First-principles data

The reaction O-H* + O-Ta(OEt)4* → (O)2Ta(OEt)3* + EtOH (later ligand exchange; following O-H* + Ta(OEt)5 → O-Ta(OEt)4* + EtOH; the grafted Ta is bonded to one O and one OH of the surface) on non-crystalline SiO2 bearing 4.1 surface OH groups per nm² (simulation box cross-sectional area: 1.45 nm2) was studied in transition-state theory on HSE06-D3(BJ)//r2SCAN+rVV10 (remark: r2SCAN+rVV10 missed its lab check on barriers; one patch of a glass that a learned potential made; the products lie above the transition state), where its common logarithm of the barrier-crossing rate coefficient in s⁻¹ at 100 °C equals 9.5, its common logarithm of the barrier-crossing rate coefficient in s⁻¹ at 200 °C equals 10.3, its common logarithm of the barrier-crossing rate coefficient in s⁻¹ at 300 °C equals 10.8 and its common logarithm of the barrier-crossing rate coefficient in s⁻¹ at 400 °C equals 11.2.